transition-state theory on HSE06-D3(BJ)//r2SCAN+rVV10 (no better than guessing on published processes) run on (2×1)-reconstructed Ge(100) with each dimer atom capped by a single H compared with amorphous Al2O3 bearing 7.2 OH/nm², initial uptake of SiH2Cl2 with no inhibitor, precursor gas at 10 Pa (remark: r2SCAN+rVV10 missed its lab check on sticking probabilities; first steps on ideal surfaces, not a film's selectivity; one patch of a glass that a learned potential made; the limits are for a further step that takes 1 s or no time; the slab has a lower form; this approach missed its lab check on selectivity; uptake on Al2O3 may be too high) finished: lower limit of log10 of the uptake rate on H-terminated Ge over that on Al2O3 (400 °C) = -13.1, lower limit of log10 of the uptake rate on H-terminated Ge over that on Al2O3 (500 °C) = -11.7, lower limit of log10 of the uptake rate on H-terminated Ge over that on Al2O3 (600 °C) = -10.6, upper limit of log10 of the uptake rate on H-terminated Ge over that on Al2O3 (400 °C) = -10.9, upper limit of log10 of the uptake rate on H-terminated Ge over that on Al2O3 (500 °C) = -9.8, upper limit of log10 of the uptake rate on H-terminated Ge over that on Al2O3 (600 °C) = -8.9